Simulation summary

CoGe2 (No. 58); r²SCAN; partial DOS of Co 3d states at EF per eV and Co atom 0.29; partial DOS of Ge 4s states at EF per eV and Ge atom 0.035; partial DOS of Ge 4p states at EF per eV and Ge atom 0.16